Relaxed structures from a DFT study of a Si dangling bond (backed by three O) near the interface of SiO2 on Si(001) (model 2)

They can include metastable forms and reference structures, such as a clean host or a free molecule. Learned potentials proposed many of the starting structures, and made any amorphous part.

A reaction's end (FH7O85Si167), relaxed in r2SCAN:
260
Lattice="12.1738 0 0 0 12.1738 0 0.0833 -0.0539 29.9199" pbc="T T T"
H 12.128 8.205 0.074
Si 9.068 6.95 0.19
Si 6.999 10.739 0.571
Si 4.101 5.243 0.666
O 7.849 7.923 0.667
Si 0.903 0.402 0.846
O 8.62 5.564 0.899
O 3.853 6.796 1.049
H 3.511 1.229 1.123
Si 10.059 2.999 1.107
Si 11.16 7.755 1.089
O 2.026 11.419 1.143
Si 4.895 1.761 1.221
Si 0.02 4.087 1.24
Si 10.881 11.632 1.27
Si 7.309 8.826 1.946
O 2.981 9.099 1.88
Si 6.132 0.059 2.224
Si 8.729 4.594 2.217
Si 1.123 2.326 2.317
Si 4.723 3.757 2.372
Si 3.533 7.647 2.406
Si 9.909 1.143 2.497
Si 12.048 6.068 2.463
Si 10.98 9.645 2.472
Si 2.502 10.56 2.451
Si 6.733 4.274 3.522
Si 5.579 7.992 3.501
Si 7.917 0.661 3.642
Si 9.021 9.18 3.624
Si 4.34 11.495 3.614
Si 2.95 3 3.686
Si 1.791 6.674 3.699
Si 10.263 5.459 3.813
Si 0.627 10.217 3.825
Si 11.636 1.806 3.887
Si 6.126 6.122 4.889
Si 3.672 1.16 4.976
Si 7.303 2.483 4.984
Si 2.387 4.838 5.046
Si 9.635 7.345 5.043
Si 4.936 9.711 5.007
Si 8.486 10.99 5.015
Si 0.045 12.1 5.131
Si 10.963 3.658 5.154
Si 1.22 8.427 5.163
Si 5.485 1.829 6.341
Si 4.289 5.476 6.298
Si 1.891 0.56 6.416
Si 9.107 3.033 6.419
Si 7.853 6.697 6.396
Si 11.5 7.883 6.426
Si 3.103 9.092 6.393
Si 6.7 10.355 6.398
Si 10.331 11.533 6.4
Si 0.613 4.27 6.477
Si 6.098 0.011 7.726
Si 4.881 3.657 7.704
Si 3.685 7.271 7.73
Si 9.738 1.192 7.751
Si 1.249 2.399 7.761
Si 8.499 4.87 7.756
Si 12.144 6.087 7.809
Si 7.283 8.526 7.756
Si 10.939 9.723 7.774
Si 2.486 10.916 7.766
Si 7.922 0.581 9.1
Si 11.585 1.778 9.105
Si 3.069 3.04 9.102
Si 6.687 4.243 9.112
Si 10.32 5.456 9.141
Si 1.841 6.715 9.102
Si 5.473 7.909 9.115
Si 9.111 9.114 9.115
Si 0.625 10.328 9.104
Si 4.296 11.572 9.107
Si 2.455 4.882 10.438
Si 3.675 1.207 10.475
Si 7.292 2.387 10.453
Si 10.949 3.598 10.451
Si 6.104 6.091 10.46
Si 9.729 7.308 10.476
Si 1.233 8.529 10.491
Si 4.884 9.752 10.464
Si 8.534 10.944 10.476
Si 0.029 12.134 10.492
Si 9.122 2.958 11.798
Si 0.613 4.263 11.759
Si 4.285 5.48 11.807
Si 7.915 6.712 11.834
Si 11.551 7.926 11.834
Si 3.065 9.178 11.834
Si 6.703 10.363 11.821
Si 10.374 11.504 11.85
Si 1.868 0.572 11.852
Si 5.489 1.793 11.854
Si 1.275 2.466 13.103
Si 8.509 4.814 13.087
Si 12.126 6.063 13.121
Si 3.698 7.335 13.124
Si 9.73 1.138 13.191
Si 4.92 3.658 13.171
Si 7.351 8.584 13.185
Si 6.044 12.124 13.238
Si 10.989 9.714 13.288
Si 2.463 10.94 13.3
Si 11.627 1.834 14.403
Si 1.809 6.738 14.357
Si 3.095 3.048 14.489
Si 6.761 4.251 14.533
Si 10.279 5.405 14.466
Si 5.527 7.955 14.496
Si 7.884 0.504 14.568
Si 9.14 9.133 14.652
Si 0.639 10.327 14.692
Si 4.279 11.505 14.725
Si 2.546 4.992 15.68
Si 10.979 3.589 15.803
Si 6.361 6.198 15.804
Si 9.408 7.103 15.849
Si 0.067 0.144 15.878
Si 3.694 1.289 15.943
Si 7.431 2.413 15.85
Si 1.169 8.354 15.943
Si 4.864 9.576 16.093
Si 8.491 10.936 16.089
O 7.874 6.656 16.424
Si 10.202 0.171 17.038
Si 0.612 4.521 16.952
Si 4.227 6.045 17.015
Si 11.485 7.324 17.106
Si 5.589 1.99 17.193
Si 9.379 2.516 17.206
Si 1.811 0.921 17.302
Si 3.214 8.233 17.268
Si 6.737 9.977 17.529
O 12.125 5.896 17.607
O 5.337 3.364 18.03
H 2.18 11.971 18.202
O 6.031 0.893 18.301
Si 1.466 3.013 18.484
O 11.306 8.191 18.466
O 9.1 3.199 18.7
Si 4.278 4.406 18.674
O 2.996 8.547 18.871
O 2.911 3.587 19.001
Si 6.112 11.642 19.047
Si 10.685 11.628 19.15
Si 7.259 8.407 19.337
O 9.898 10.223 19.334
O 8.82 7.882 19.388
O 6.253 7.123 19.495
Si 10.229 8.668 19.554
O 0.489 2.934 19.775
O 4.693 11.421 19.804
O 12.198 11.577 19.762
O 9.877 0.493 20.08
O 4.878 4.931 20.079
O 7.336 11.703 20.118
Si 8.912 3.207 20.321
Si 2.936 8.34 20.479
Si 5.37 6.362 20.645
H 7.035 9.221 20.555
O 2.355 0.03 20.813
Si 8.449 0.437 20.828
O 7.984 1.971 20.801
O 1.436 7.928 20.924
O 10.361 3.099 21.026
O 8.154 4.497 20.953
O 4.054 7.262 20.965
O 10.951 8.57 20.981
Si 3.682 11.283 21.055
Si 0.772 12.073 21.128
Si 11.925 2.769 21.195
O 3.251 9.74 21.195
O 0.102 1.264 21.68
Si 12.203 7.864 21.721
O 11.785 6.31 21.797
O 6.272 6.001 21.948
O 0.263 3.797 22.324
Si 7.28 4.768 22.312
O 0.586 10.974 22.283
O 8.83 12.004 22.299
O 4.407 11.696 22.41
H 9.674 11.569 22.492
F 6.674 0.513 22.69
O 6.497 3.422 22.786
H 7.501 0.088 22.945
Si 12.056 5.23 22.957
O 0.093 8.613 23.173
O 8.229 5.194 23.564
Si 12.196 10.187 23.562
O 1.148 5.786 23.772
O 10.664 10.732 23.806
Si 4.522 0.064 23.917
O 4.81 1.649 23.963
O 10.809 5.234 23.967
Si 6.067 2.641 24.147
Si 9.414 4.765 24.589
O 3.056 11.961 24.555
O 9.533 3.154 24.735
O 8.146 10.688 24.825
O 5.603 11.438 24.818
O 7.3 1.862 24.888
O 0.911 10.474 24.885
O 5.546 6.404 24.967
O 6.284 8.915 24.986
O 3.226 5.169 25.069
Si 9.685 11.09 25.078
O 5.549 3.796 25.154
Si 1.646 5.383 25.238
O 9.654 0.531 25.274
Si 6.673 10.418 25.431
Si 8.811 1.914 25.47
Si 4.744 5.12 25.535
O 0.961 3.956 25.64
Si 2.32 10.953 25.555
Si 6.019 7.628 25.907
O 3.247 9.675 25.916
O 9.199 5.463 26.044
O 1.279 6.604 26.245
O 10.278 10.139 26.235
O 2.874 2.375 26.638
O 7.369 7.244 26.709
O 0.413 1.534 26.834
Si 1.351 2.882 26.8
O 8.775 2.239 27.05
O 4.854 7.935 26.985
O 2.064 11.672 26.974
O 6.681 10.5 27.066
H 3.613 2.695 27.167
O 4.737 5.199 27.154
Si 8.28 6.028 27.254
Si 3.7 9.001 27.328
O 12.004 8.501 27.524
Si 1.077 7.422 27.631
Si 11.085 9.854 27.601
Si 0.833 0.218 27.715
O 7.317 4.819 27.767
O 11.909 11.22 27.896
O 2.41 8.282 27.988
O 5.433 2.928 28.08
O 1.105 3.683 28.168
Si 5.783 4.518 28.165
O 5.509 0.298 28.282
O 4.375 10.082 28.345
Si 5.805 10.866 28.407
O 9.234 0.136 28.511
O 9.156 6.605 28.499
Si 8.863 1.715 28.558
O 0.89 6.268 28.771
O 9.948 9.76 28.778
Si 5.855 1.687 29.048
O 1.206 0.754 29.198
O 7.447 1.844 29.321
Si 1.299 4.774 29.319
O 9.888 2.619 29.419
O 5.504 5.115 29.634
Si 9.352 11.08 29.6
O 2.88 4.713 29.742

A reaction's end (FH7O85Si167), relaxed in HSE06:
260
Lattice="12.1738 0 0 0 12.1738 0 0.0833 -0.0539 29.9199" pbc="T T T"
H 12.098 8.157 0.074
Si 9.046 6.936 0.234
Si 7.026 10.74 0.563
Si 4.108 5.251 0.684
O 7.835 7.92 0.694
Si 0.936 0.405 0.842
O 8.596 5.565 0.959
Si 10.055 3.004 1.123
O 3.896 6.8 1.088
Si 11.143 7.744 1.115
H 3.529 1.224 1.168
Si 4.917 1.752 1.245
Si 0.013 4.094 1.243
O 2.046 11.425 1.172
Si 10.912 11.637 1.287
O 2.989 9.097 1.907
Si 7.311 8.838 1.965
Si 6.154 0.048 2.233
Si 1.131 2.334 2.312
Si 8.735 4.586 2.262
Si 4.744 3.756 2.381
Si 3.546 7.651 2.434
Si 9.925 1.143 2.507
Si 12.046 6.064 2.485
Si 10.993 9.646 2.486
Si 2.516 10.559 2.474
Si 5.589 8.004 3.529
Si 6.738 4.268 3.554
Si 9.03 9.186 3.637
Si 4.357 11.493 3.629
Si 7.932 0.657 3.654
Si 2.96 3.002 3.686
Si 1.795 6.674 3.713
Si 10.272 5.456 3.843
Si 0.637 10.215 3.842
Si 11.651 1.811 3.891
Si 6.131 6.124 4.908
Si 3.68 1.162 4.981
Si 7.309 2.474 5.004
Si 4.941 9.715 5.032
Si 8.493 10.99 5.031
Si 2.393 4.835 5.055
Si 9.637 7.349 5.057
Si 0.051 12.101 5.137
Si 10.974 3.652 5.171
Si 1.224 8.424 5.179
Si 4.291 5.476 6.311
Si 1.898 0.56 6.42
Si 5.487 1.826 6.356
Si 9.113 3.03 6.433
Si 7.856 6.701 6.413
Si 11.501 7.884 6.439
Si 3.104 9.091 6.41
Si 6.707 10.358 6.415
Si 10.338 11.535 6.409
Si 0.621 4.269 6.491
Si 6.097 0.01 7.742
Si 4.883 3.657 7.717
Si 3.681 7.267 7.746
Si 9.741 1.189 7.763
Si 1.254 2.395 7.77
Si 8.502 4.87 7.767
Si 12.144 6.086 7.819
Si 7.28 8.527 7.772
Si 10.94 9.725 7.783
Si 2.485 10.917 7.775
Si 7.924 0.58 9.109
Si 11.588 1.774 9.113
Si 3.07 3.034 9.112
Si 6.689 4.246 9.123
Si 1.835 6.713 9.118
Si 5.465 7.914 9.131
Si 9.11 9.116 9.123
Si 0.623 10.33 9.111
Si 4.294 11.569 9.118
Si 10.32 5.458 9.152
Si 2.444 4.872 10.448
Si 3.67 1.201 10.486
Si 7.291 2.386 10.458
Si 10.946 3.595 10.455
Si 6.101 6.096 10.47
Si 9.728 7.313 10.485
Si 1.228 8.533 10.5
Si 4.872 9.754 10.484
Si 8.529 10.942 10.484
Si 12.197 12.13 10.502
Si 9.121 2.955 11.8
Si 0.603 4.248 11.774
Si 4.275 5.48 11.805
Si 7.912 6.727 11.843
Si 11.547 7.937 11.843
Si 6.697 10.367 11.831
Si 1.861 0.562 11.862
Si 5.488 1.787 11.856
Si 3.046 9.185 11.855
Si 10.367 11.498 11.859
Si 1.25 2.439 13.118
Si 8.503 4.818 13.074
Si 12.125 6.067 13.113
Si 3.689 7.334 13.124
Si 9.713 1.129 13.193
Si 4.908 3.655 13.156
Si 7.353 8.6 13.203
Si 10.983 9.719 13.31
Si 2.431 10.942 13.334
Si 6.035 12.123 13.25
Si 11.601 1.79 14.424
Si 10.274 5.42 14.441
Si 1.802 6.739 14.357
Si 3.083 3.036 14.471
Si 6.745 4.26 14.507
Si 5.519 7.958 14.488
Si 7.875 0.511 14.578
Si 9.136 9.165 14.685
Si 4.266 11.497 14.732
Si 0.603 10.343 14.751
Si 10.974 3.592 15.749
Si 2.549 4.981 15.657
Si 7.402 2.434 15.829
Si 6.36 6.201 15.782
Si 9.404 7.108 15.839
Si 3.662 1.284 15.932
Si 12.156 0.146 15.991
Si 1.159 8.342 15.955
Si 4.858 9.564 16.091
Si 8.485 10.981 16.137
O 7.873 6.649 16.398
Si 0.617 4.478 16.91
Si 4.231 6.032 16.987
Si 11.484 7.277 17.101
Si 10.106 0.277 17.212
Si 5.56 1.985 17.165
Si 9.353 2.604 17.157
Si 1.793 0.921 17.32
Si 3.214 8.213 17.264
Si 6.742 9.95 17.517
O 12.119 5.84 17.55
O 5.321 3.339 18.032
O 5.992 0.843 18.227
H 2.166 11.972 18.216
Si 1.466 3.012 18.481
O 11.332 8.043 18.514
O 9.132 3.378 18.613
Si 4.278 4.405 18.656
O 3.008 8.496 18.873
O 2.902 3.61 18.985
Si 6.007 11.602 18.987
O 9.963 10.162 19.126
Si 7.28 8.401 19.344
O 8.834 7.876 19.393
Si 10.521 11.656 19.362
O 6.272 7.122 19.502
Si 10.254 8.639 19.532
O 4.537 11.368 19.628
O 0.5 2.964 19.779
O 12.08 11.712 19.84
O 4.881 4.937 20.055
Si 8.918 3.222 20.214
O 7.071 11.704 20.213
O 7.91 1.984 20.464
Si 2.949 8.309 20.482
H 7.031 9.254 20.519
O 9.655 0.056 20.611
Si 5.39 6.351 20.639
O 2.339 0.015 20.813
Si 8.137 0.473 20.931
O 10.33 2.881 20.908
O 1.454 7.893 20.93
O 8.258 4.491 20.972
O 4.082 7.254 20.981
O 11 8.671 20.955
Si 3.662 11.255 20.976
Si 11.911 2.773 21.177
O 3.244 9.72 21.19
Si 0.76 12.119 21.167
O 0.191 1.335 21.749
Si 12.21 7.908 21.709
O 11.722 6.379 21.807
O 6.298 5.957 21.927
O 4.554 11.683 22.242
O 0.108 3.863 22.287
Si 7.345 4.768 22.299
O 0.612 11.004 22.297
F 7.942 0.343 22.487
O 8.483 8.25 22.64
O 6.598 3.385 22.728
H 9.092 8.966 22.825
Si 11.994 5.293 22.954
O 0.132 8.64 23.161
H 7.766 8.374 23.267
O 8.226 5.178 23.596
Si 12.217 10.208 23.56
O 4.994 1.546 23.75
O 1.131 5.779 23.739
Si 4.613 -0.012 23.777
O 10.688 10.702 23.805
O 10.794 5.305 24.014
Si 6.12 2.636 24.083
O 3.159 11.911 24.439
Si 9.415 4.787 24.623
O 5.711 11.367 24.641
O 9.568 3.178 24.758
O 8.214 10.616 24.833
O 7.327 1.897 24.88
O 0.964 10.506 24.86
O 5.45 3.749 25.032
O 3.212 5.233 25.042
O 5.585 6.36 24.96
O 6.355 8.857 24.97
Si 9.729 11.101 25.052
O 9.66 0.539 25.23
Si 1.628 5.405 25.212
Si 6.726 10.38 25.384
Si 8.84 1.923 25.458
Si 4.727 5.095 25.49
Si 2.378 10.987 25.498
O 0.957 3.982 25.641
Si 6.033 7.587 25.905
O 3.287 9.713 25.908
O 9.184 5.462 26.081
O 1.249 6.622 26.214
O 10.332 10.209 26.252
O 2.895 2.453 26.558
Si 1.367 2.913 26.792
O 7.349 7.218 26.759
O 0.436 1.565 26.862
O 4.838 7.917 26.933
O 2.128 11.768 26.885
O 8.798 2.215 27.044
O 6.645 10.519 27.009
O 4.745 5.142 27.106
H 3.609 2.623 27.178
Si 8.264 6.004 27.296
Si 3.711 8.998 27.303
O 12.013 8.509 27.524
Si 1.076 7.429 27.606
Si 11.131 9.883 27.603
Si 0.898 0.236 27.7
O 7.302 4.784 27.777
O 2.415 8.285 27.944
O 12.013 11.21 27.899
O 5.41 2.901 28.097
O 1.163 3.695 28.174
Si 5.763 4.489 28.156
O 5.485 0.277 28.297
O 4.402 10.04 28.345
Si 5.815 10.853 28.389
O 9.283 0.152 28.538
O 9.129 6.572 28.547
Si 8.873 1.717 28.559
O 0.904 6.278 28.749
O 10.001 9.791 28.783
Si 5.85 1.661 29.058
O 1.281 0.737 29.194
O 7.442 1.81 29.296
Si 1.3 4.794 29.325
O 9.856 2.646 29.438
O 5.471 5.114 29.606
Si 9.391 11.09 29.614
O 2.86 4.745 29.803

A reaction's end (FH7O85Si167), relaxed in HSE06:
260
Lattice="12.1738 0 0 0 12.1738 0 0.0833 -0.0539 29.9199" pbc="T T T"
H 12.097 8.152 0.08
Si 9.054 6.951 0.27
Si 7.021 10.731 0.576
Si 4.107 5.253 0.677
O 7.83 7.913 0.734
Si 0.922 0.397 0.847
O 8.611 5.56 0.963
Si 10.055 3.006 1.137
O 3.893 6.8 1.087
Si 11.151 7.748 1.133
H 3.486 1.221 1.211
Si 0.013 4.099 1.238
O 2.039 11.421 1.174
Si 4.874 1.744 1.268
Si 10.911 11.629 1.317
O 2.985 9.094 1.908
Si 7.301 8.84 1.992
Si 6.141 0.046 2.236
Si 1.125 2.335 2.309
Si 8.735 4.586 2.272
Si 4.734 3.761 2.382
Si 3.543 7.648 2.434
Si 9.92 1.144 2.519
Si 12.048 6.06 2.493
Si 10.995 9.64 2.51
Si 2.512 10.556 2.475
Si 5.581 7.998 3.539
Si 6.733 4.264 3.553
Si 4.353 11.486 3.633
Si 7.923 0.654 3.656
Si 2.952 3.002 3.687
Si 1.796 6.668 3.716
Si 9.027 9.184 3.652
Si 10.273 5.455 3.85
Si 11.65 1.812 3.895
Si 0.641 10.213 3.853
Si 6.126 6.116 4.91
Si 3.677 1.159 4.979
Si 7.304 2.471 5.004
Si 4.936 9.709 5.037
Si 8.49 10.992 5.036
Si 2.389 4.83 5.059
Si 9.635 7.345 5.064
Si 0.052 12.101 5.139
Si 10.972 3.65 5.176
Si 1.226 8.417 5.183
Si 4.289 5.465 6.313
Si 1.899 0.556 6.42
Si 5.484 1.819 6.356
Si 9.11 3.025 6.433
Si 7.853 6.691 6.413
Si 11.502 7.878 6.438
Si 3.105 9.081 6.413
Si 6.705 10.351 6.416
Si 10.339 11.533 6.408
Si 0.619 4.264 6.495
Si 6.096 0.002 7.74
Si 4.881 3.647 7.717
Si 3.681 7.256 7.745
Si 9.743 1.185 7.761
Si 1.254 2.389 7.769
Si 8.498 4.863 7.768
Si 12.142 6.082 7.819
Si 7.278 8.518 7.769
Si 10.941 9.719 7.779
Si 2.486 10.909 7.771
Si 7.927 0.57 9.101
Si 11.59 1.767 9.111
Si 3.069 3.023 9.111
Si 6.685 4.237 9.123
Si 10.319 5.45 9.149
Si 1.834 6.706 9.115
Si 5.464 7.9 9.126
Si 9.111 9.104 9.114
Si 0.627 10.32 9.103
Si 4.295 11.556 9.114
Si 7.295 2.373 10.448
Si 10.95 3.588 10.45
Si 2.442 4.864 10.439
Si 3.669 1.186 10.479
Si 6.098 6.087 10.471
Si 9.729 7.305 10.48
Si 1.229 8.526 10.496
Si 4.869 9.737 10.477
Si 8.531 10.928 10.472
Si 0.029 12.117 10.492
Si 5.492 1.77 11.838
Si 9.124 2.941 11.789
Si 0.607 4.242 11.768
Si 4.265 5.474 11.8
Si 7.916 6.715 11.837
Si 11.55 7.925 11.837
Si 6.699 10.345 11.812
Si 10.375 11.475 11.841
Si 1.863 0.544 11.857
Si 3.045 9.174 11.855
Si 1.255 2.428 13.1
Si 4.911 3.641 13.129
Si 8.513 4.805 13.064
Si 12.132 6.06 13.11
Si 3.674 7.323 13.13
Si 9.722 1.105 13.163
Si 7.357 8.588 13.195
Si 6.028 12.097 13.224
Si 10.988 9.703 13.305
Si 2.429 10.927 13.339
Si 11.607 1.764 14.394
Si 3.096 3.018 14.444
Si 10.288 5.401 14.432
Si 1.789 6.735 14.383
Si 7.881 0.468 14.526
Si 6.742 4.248 14.477
Si 5.519 7.945 14.472
Si 9.144 9.142 14.678
Si 4.269 11.491 14.726
Si 0.601 10.317 14.76
Si 2.575 4.957 15.633
Si 7.404 2.392 15.745
Si 10.991 3.56 15.722
Si 6.366 6.189 15.761
Si 9.41 7.083 15.833
Si 3.669 1.285 15.926
Si 12.159 0.133 15.969
Si 1.132 8.327 16.009
Si 4.842 9.543 16.076
Si 8.493 10.966 16.114
O 7.876 6.633 16.386
Si 0.662 4.394 16.878
Si 4.247 6.033 16.959
Si 5.592 1.994 17.126
Si 9.321 2.6 17.084
Si 11.465 7.188 17.146
Si 10.097 0.292 17.167
Si 1.805 0.874 17.313
Si 3.208 8.194 17.282
O 12.159 5.758 17.484
Si 6.725 9.956 17.48
O 5.481 3.396 17.947
O 5.957 0.868 18.231
H 2.198 11.896 18.162
Si 1.566 2.973 18.473
O 8.972 3.392 18.498
Si 4.384 4.396 18.593
O 11.23 7.699 18.66
O 3.061 3.507 18.839
O 3.01 8.447 18.9
O 10.298 10.083 18.862
Si 5.971 11.599 18.931
Si 10.609 11.618 19.259
Si 7.207 8.468 19.369
O 6.297 7.11 19.465
O 8.783 8.091 19.589
Si 10.303 8.635 19.553
O 4.523 11.344 19.606
O 12.139 11.798 19.788
O 0.783 3.063 19.878
O 4.926 4.917 20.023
Si 8.967 3.161 20.106
O 7.06 11.641 20.134
O 8.034 1.88 20.417
O 10.487 2.832 20.492
Si 2.976 8.276 20.514
H 6.789 9.257 20.548
O 9.65 11.983 20.517
Si 5.439 6.326 20.616
O 2.367 0.006 20.824
Si 8.173 0.35 20.85
O 8.367 4.396 20.968
O 4.129 7.224 20.992
O 1.482 7.88 21.002
O 11.05 8.767 20.97
Si 3.678 11.237 20.974
Si 11.964 2.803 21.112
Si 0.781 -0.015 21.15
O 3.279 9.698 21.201
O 0.238 1.381 21.725
Si 12.221 7.965 21.756
O 6.41 5.931 21.862
O 11.664 6.46 21.878
O 4.578 11.674 22.235
O 12.101 3.903 22.262
Si 7.425 4.715 22.264
O 0.578 11.04 22.268
O 7.966 0.277 22.468
O 6.618 3.369 22.679
H 9.107 1.229 22.879
F 9.776 1.904 22.939
H 7.92 11.617 22.949
Si 11.954 5.324 22.976
O 0.127 8.709 23.202
O 8.291 5.126 23.574
Si 12.208 10.286 23.568
O 5.023 1.555 23.728
O 1.153 5.737 23.704
Si 4.624 0.005 23.762
O 10.705 10.824 23.863
Si 6.151 2.647 24.049
O 10.817 5.351 24.103
O 3.173 11.956 24.436
O 5.722 11.382 24.627
Si 9.427 4.85 24.706
O 7.38 1.936 24.833
O 8.204 10.696 24.755
O 0.97 10.586 24.855
O 5.471 3.76 24.989
O 3.256 5.285 25.021
O 5.67 6.354 24.987
O 6.36 8.883 24.995
O 9.59 3.301 25.105
Si 9.724 11.145 25.108
Si 1.664 5.41 25.186
O 9.639 0.567 25.392
Si 6.736 10.401 25.381
Si 4.767 5.104 25.48
Si 2.389 11.033 25.495
Si 8.824 1.97 25.571
O 1.021 3.982 25.632
Si 6.028 7.616 25.924
O 3.286 9.747 25.882
O 9.141 5.684 26.065
O 1.261 6.629 26.184
O 10.248 10.171 26.278
O 2.919 2.434 26.605
O 0.452 1.571 26.849
Si 1.391 2.914 26.795
O 7.289 7.322 26.883
O 4.764 7.894 26.882
O 2.146 11.784 26.9
O 6.687 10.563 27.002
O 4.762 5.101 27.097
O 8.587 2.168 27.151
H 3.636 2.671 27.198
Si 8.247 6.108 27.334
Si 3.69 9.015 27.274
O 11.99 8.499 27.5
Si 1.069 7.434 27.577
Si 11.111 9.872 27.602
Si 0.89 0.237 27.69
O 7.327 4.843 27.783
O 11.999 11.207 27.838
O 2.384 8.326 27.921
O 5.502 2.898 28.12
O 1.153 3.698 28.171
Si 5.799 4.496 28.16
O 5.496 0.279 28.313
O 4.428 10.034 28.309
Si 5.833 10.857 28.382
O 9.288 0.139 28.588
Si 8.822 1.685 28.647
O 9.142 6.63 28.58
O 0.911 6.285 28.725
O 10.02 9.781 28.815
Si 5.85 1.65 29.104
O 1.243 0.722 29.195
Si 1.299 4.804 29.314
O 7.43 1.738 29.462
O 9.833 2.648 29.457
O 5.473 5.123 29.604
Si 9.396 11.07 29.652
O 2.859 4.75 29.792
